First-principles data

Compound  Space group  Case  Method  Remark  Result
CaCu2F9  P321  (01-11) surface, ending in F over 3 F  r²SCAN  The work function lies outside the usual range, so it may be wrong; The electron affinity lies outside the usual range, so it may be wrong  work function Φ 9.27 eV
PbUO4 (lead uranate)  Pbcm, #57  uranium vacancy  r²SCAN with HSE06 band edges  -  charge-state transition level (-1/-2) referenced to the VBM 1.07 eV; charge-state transition level (-1/-2) under the CBM 2.06 eV; charge-state transition level (-2/-4) referenced to the VBM 1.08 eV; charge-state transition level (-2/-4) under the CBM 2.06 eV; charge-state transition level (-4/-6) referenced to the VBM 1.70 eV; charge-state transition level (-4/-6) under the CBM 1.43 eV